| formula | symmetry | system | theory | remark | mean energy to give off all its K as a solid [eV per K atom] | mean energy to give off all its N2 [eV per molecule] |
|---|---|---|---|---|---|---|
| Hf2KN3 | #139 | species: K N2, start: crystal | DFT (r2SCAN) | the crystal is unstable | 0.86 | 6.40 |